DFT results

At the r2SCAN+rVV10 level, CrSiS3 (R-3) shows a mean electron mass of 1.50 electron masses.
At the r2SCAN+rVV10 level, trigonal Cl$_6$CsInSn (No. 149) shows a mean electron mass of 1.40 electron masses.
According to DFT (r2SCAN), tetragonal NaO$_4$Rb$_2$Re (No. 82) has a mean electron mass of 1.80 electron masses.
According to r2SCAN+rVV10, triclinic ClS$_3$Te$_2$ (No. 2) has a mean electron mass of 0.57 electron masses.
At the DFT (r2SCAN) level, trigonal CsMo$_2$O$_8$Tm (No. 164) shows a mean electron mass of 1.60 electron masses.
According to r2SCAN+rVV10, rhombohedral ScSe$_6$Y$_3$ (No. 148) has a mean electron mass of 2.10 electron masses.
According to r2SCAN+rVV10, orthorhombic Cl$_4$Pu (No. 65) has a mean electron mass of 4.00 electron masses.
At the r2SCAN+rVV10 level, monoclinic C$_{13}$H$_{12}$O$_2$S$_2$ (No. 4) shows a mean electron mass of 11.00 electron masses.
According to r2SCAN+rVV10, tetragonal Br$_5$ClGeRb$_2$ (No. 107) has a mean electron mass of 0.37 electron masses.
According to r2SCAN+rVV10, Tl3PrSm2Se6 (C2/m, No. 12) has a mean electron mass of 0.72 electron masses.
At the r2SCAN+rVV10 level, triclinic AgCl$_{12}$Cu$_5$ (No. 2) shows a mean electron mass of 5.40 electron masses.
According to DFT (r2SCAN), hexagonal BaO$_4$Sn$_3$ (No. 190) has a mean electron mass of 0.64 electron masses.
At the r2SCAN+rVV10 level, monoclinic C$_{13}$H$_{18}$N$_4$O$_3$ (No. 15) shows a mean electron mass of 5.10 electron masses.
According to r2SCAN+U+rVV10, FrVI3 (P6_3/mmc, No. 194) has a mean electron mass of 3.40 electron masses.
According to r2SCAN+rVV10, monoclinic Nd$_2$PmRb$_3$S$_6$ (No. 12) has a mean electron mass of 0.56 electron masses.
At the DFT (r2SCAN) level, orthorhombic MgSe$_2$ (No. 58) shows a mean electron mass of 0.46 electron masses.